First-principles data

| formula | space group | theory | result |
|---|---|---|---|
| zirconium chloronitride | R3̄m, rhombohedral | r2SCAN+rVV10 | V_zz at the Zr nucleus 4.89 ×10²¹ V/m²; Zr quadrupolar asymmetry parameter η_Q 0.00; magnitude of e²qQ/h at the Zr site 20.8 MHz; position of the highest-frequency peak in the zirconium NQR spectrum 6.25 MHz; V_zz at the N nucleus -0.60 ×10²¹ V/m²; N quadrupolar asymmetry parameter η_Q 0.00 |
| Ba₁₀Sb₄O₃ | I4/mmm, tetragonal | r2SCAN+rVV10 | Ba 5p orbital occupancy per atom 5.9; band center ε_5p − E_F of occupied Ba states -14.72 eV; Sb 5s orbital occupancy per atom 1.8; band center ε_5s − E_F of occupied Sb states -9.26 eV; Sb 5p orbital occupancy per atom 4.8; band center ε_5p − E_F of occupied Sb states -2.49 eV |
| Zr₂Ti₂In₃ | Cmmm, orthorhombic | r2SCAN | average volume of zirconium atoms by Bader partitioning 18.6 Å^3; average volume of titanium atoms by Bader partitioning 14.9 Å^3; average volume of indium atoms by Bader partitioning 25.9 Å^3 |
| AgUCl₆ | C2/m, monoclinic | r2SCAN+rVV10 | magnetization M 0.00 Bohr magnetons per atom |
| Ni₉IrGe₂ | P4/mmm, tetragonal | r2SCAN | electronic density of states N(E_F) with SO coupling 0.90 per eV per atom |
| InSnBr₂Cl | Imm2, orthorhombic | r2SCAN+rVV10 | energy separation between the two highest valence bands 1.53 eV |
| Hf₄In₂CN | P3̄m1, trigonal | r2SCAN | maximum ρλ over the transport axes 30.2 ×10⁻¹⁶ Ω m² |
| C22H18CdN8O8 | P-1 | HSE06 | calculated energy band gap 3.77 eV |
| Ba8InAl2 | Immm | r2SCAN | formation energy per atom -0.16 eV per atom |
| strontium hydroxide chloride | P6₃mc, hexagonal | r2SCAN | elastic constant C11 71.5 GPa; elastic constant C12 32.9 GPa; elastic constant C13 23.1 GPa; elastic constant C33 61.3 GPa; elastic constant C44 14.1 GPa |
| Mg₂Ag₆Zn | P4₂/mnm, tetragonal | r2SCAN | ε″ (interband, 3 eV) 7.1; ε″ (interband, 5 eV) 3.2 |
| Cs2TlZn2F7 | I4/mmm | r2SCAN | Zn 3d orbital occupancy per atom 10; occupied Zn 3d band center relative to the valence band maximum -3.77 eV; F 2p orbital occupancy per atom 5.8; occupied F 2p band center relative to the valence band maximum -2.71 eV |
| cubic CsAuCl₃ | - | r2SCAN+rVV10 | average imaginary part of the interband relative permittivity (800–2500 nm) 4.8 |
| Ba2Cu2USe5 | C2/m | r2SCAN+rVV10 | density-of-states mass of conduction electrons 4.1 m_e; 300 K effective density of conduction-band states N_C 2.1e+20 cm⁻³; CB1–CB2 separation within the CBM spin channel 0.22 eV; absolute energy difference between the majority- and minority-spin conduction band edges 0.46 eV; hole mass 1.6 m_e; hole density-of-states effective mass 1.5 m_e |
| Al2CrS4 | I-4 | r2SCAN | d_NN(Al–S) 2.26 angstrom; d_NN(Cr–S) 2.42 angstrom |
| LaBiMn₂O₆ | Pmc2₁, orthorhombic | r2SCAN+U | V_zz at the La nucleus 10.9 ×10²¹ V/m²; La quadrupolar asymmetry parameter η_Q 0.87; magnitude of e²qQ/h at the La site 54.1 MHz; position of the highest-frequency peak in the lanthanum NQR spectrum 10.6 MHz; V_zz at the Bi nucleus -11.9 ×10²¹ V/m²; Bi quadrupolar asymmetry parameter η_Q 0.20 |